DFT results

Formula, Space group, Case, Method, Remark, Result
Ti4WCu3, P4/mmm, -1.5% biaxial strain in the (100) plane, CHGNet 0.3.0 (machine-learned potential), -, strain energy 1.187 meV atom⁻¹; half-trace of the in-plane stress tensor (compression negative) -0.842 GPa
C6H10S2, "P21/c, No. 14", "+1.5% biaxial strain in the (001) plane, other dimensions held", PET-OMAD-S+D3(BJ) (machine-learned potential), -, strain energy 0.265 meV atom⁻¹; half-trace of the in-plane stress tensor (compression negative) 0.283 GPa
CdPb3Se4, "P4/mmm, No. 123", "+2% biaxial strain in the (100) plane, other dimensions held", r²SCAN, -, strain energy 7.756 meV atom⁻¹; half-trace of the in-plane stress tensor (compression negative) 2.217 GPa
Al2La3O9Ti, "P-3m1, No. 164", -3% biaxial strain in the (11-20) plane, MACE-MPA-0 (machine-learned potential), -, strain energy 25.65 meV atom⁻¹; half-trace of the in-plane stress tensor (compression negative) -12.35 GPa
ordered Sn0.5Si0.5C3, "Amm2, No. 38", "+2% uniaxial strain along [010], other dimensions held", rev-vdW-DF2, -, strain energy 0.328 meV atom⁻¹; longitudinal stress in uniaxial tension (+) or compression (−) 0.471 GPa
Al2C3V5, "R-3m, No. 166", +4.5% shear strain between [1-100] and [11-20], SevenNet-l3i5 (machine-learned potential), -, strain energy 4.921 meV atom⁻¹; shear stress 3.071 GPa
ordered Sn0.75Ge0.25O2, "Immm, No. 71", -2.4% biaxial strain in the (001) plane, MACE-MPA-0 (machine-learned potential), -, strain energy 23.01 meV atom⁻¹; half-trace of the in-plane stress tensor (compression negative) -13.72 GPa
Bi2GeSe4, "R-3m, No. 166", "+1.6% biaxial strain in the (0001) plane, other dimensions held", PET-OMat-S (machine-learned potential), -, strain energy 3.665 meV atom⁻¹; half-trace of the in-plane stress tensor (compression negative) 1.279 GPa
Hg4Se2Te5Zn3, "R3m, No. 160", +1.5% shear strain between [1-100] and [0001], r²SCAN, -, strain energy 0.319 meV atom⁻¹; shear stress 0.233 GPa
cubic titanium hydride, -, +1% uniaxial strain along [110], PET-MAD-S 1.6 (machine-learned potential), -, strain energy 0.167 meV atom⁻¹; longitudinal stress in uniaxial tension (+) or compression (−) 0.764 GPa
scheelite zirconium germanate, -, "-1.5% biaxial strain in the (001) plane, other dimensions held", PBEsol, -, strain energy 9.382 meV atom⁻¹; half-trace of the in-plane stress tensor (compression negative) -9.331 GPa
Pb8S5SeTe2, "P2/m, No. 10", "+4.5% uniaxial strain along [001], other dimensions held", SOGGA11, -, strain energy 11.14 meV atom⁻¹; longitudinal stress in uniaxial tension (+) or compression (−) 3.045 GPa
C8HfSi3W4, "P3m1, No. 156", -1.5% biaxial strain in the (0001) plane, SevenNet-0 (machine-learned potential), -, strain energy 1.174 meV atom⁻¹; half-trace of the in-plane stress tensor (compression negative) -1.341 GPa
Al2FeIr2MnNb2, "P-4m2, No. 115", +1.5% biaxial strain in the (001) plane, MACE-MPA-0 (machine-learned potential), -, strain energy 3.282 meV atom⁻¹; half-trace of the in-plane stress tensor (compression negative) 2.479 GPa
NbCrMo2C2N2, P-3m1, +1.5% uniaxial strain along [11-20], PET-OMat-S (machine-learned potential), -, strain energy 3.145 meV atom⁻¹; longitudinal stress in uniaxial tension (+) or compression (−) 6.633 GPa
Cl6CsInPb, "P312, No. 149", -1.5% biaxial strain in the (0001) plane, r²SCAN, -, strain energy 1.360 meV atom⁻¹; half-trace of the in-plane stress tensor (compression negative) -0.364 GPa
Ta2N, P-31m, "+1.5% biaxial strain in the (0001) plane, other dimensions held", PET-OMat-S (machine-learned potential), -, strain energy 11.55 meV atom⁻¹; half-trace of the in-plane stress tensor (compression negative) 8.730 GPa
alpha-tungsten monoboride, "I41/amd, No. 141", +1.5% uniaxial strain along [100], CHGNet 0.3.0 (machine-learned potential), -, strain energy -0.273 meV atom⁻¹; longitudinal stress in uniaxial tension (+) or compression (−) -0.114 GPa
Ag3CuTi4Zr4, "Cm, No. 8", +3% biaxial strain in the (010) plane, PET-OMat-S (machine-learned potential), -, strain energy 11.61 meV atom⁻¹; half-trace of the in-plane stress tensor (compression negative) 3.271 GPa
CdHg4Se5, I-4, "-4.5% biaxial strain in the (001) plane, other dimensions held", r²SCAN, -, strain energy 44.83 meV atom⁻¹; half-trace of the in-plane stress tensor (compression negative) -5.895 GPa
GeSeSn2Te2, "P3m1, No. 156", "-3% biaxial strain in the (0001) plane, other dimensions held", PBEsol, -, strain energy 18.33 meV atom⁻¹; half-trace of the in-plane stress tensor (compression negative) -3.559 GPa
Zn3Ga2Se6, R3, -1% biaxial strain in the (10-10) plane, r²SCAN, -, strain energy 1.628 meV atom⁻¹; half-trace of the in-plane stress tensor (compression negative) -0.998 GPa
LuNbSe4, C2/c, "+1% biaxial strain in the (001) plane, other dimensions held", r²SCAN, -, strain energy 1.671 meV atom⁻¹; half-trace of the in-plane stress tensor (compression negative) 1.282 GPa
C5H4F2OS2, "C2/c, No. 15", "+1.5% biaxial strain in the (100) plane, other dimensions held", r2SCAN+D3(BJ), -, strain energy 0.469 meV atom⁻¹; half-trace of the in-plane stress tensor (compression negative) 0.380 GPa
ordered Sr0.5Ca0.5Te2, "P4/nbm, No. 125", +0.8% uniaxial strain along [110], r²SCAN, -, strain energy 0.582 meV atom⁻¹; longitudinal stress in uniaxial tension (+) or compression (−) 0.733 GPa
wurtzite indium antimonide, "P63mc, No. 186", +3.38% shear strain between [11-20] and [0001], HSE06, "doubtful: the k-mesh, or the interpolation on it, may be too coarse", strain energy 2.883 meV atom⁻¹; shear stress 0.758 GPa
Ag4Ca5Pd, "P4/mmm, No. 123", -0.5% uniaxial strain along [100], PET-OMAD-S (machine-learned potential), -, strain energy 0.076 meV atom⁻¹; longitudinal stress in uniaxial tension (+) or compression (−) -0.212 GPa
Pb5Se6Zn, "C2/m, No. 12", +3% uniaxial strain along [001], PBEsol, -, strain energy 3.802 meV atom⁻¹; longitudinal stress in uniaxial tension (+) or compression (−) 1.557 GPa
Cu2FeGaO4, "P-6m2, No. 187", +1.5% shear strain between [1-100] and [0001], PBEsol, doubtful, strain energy 0.245 meV atom⁻¹; shear stress 0.508 GPa
Al5Rh2Ti, "Cm, No. 8", +1.6% uniaxial strain along [001], PET-MAD-S 1.6 (machine-learned potential), -, strain energy 0.484 meV atom⁻¹; longitudinal stress in uniaxial tension (+) or compression (−) 1.130 GPa
Bi8O8STe3, "P4/mmm, No. 123", +3% shear strain between [110] and [001], PET-OMat-S (machine-learned potential), -, strain energy 0.143 meV atom⁻¹; shear stress 0.148 GPa
Ag2In2MgSr, "P-3m1, No. 164", +1% biaxial strain in the (0001) plane, PET-OMat-S (machine-learned potential), -, strain energy 1.813 meV atom⁻¹; half-trace of the in-plane stress tensor (compression negative) 1.098 GPa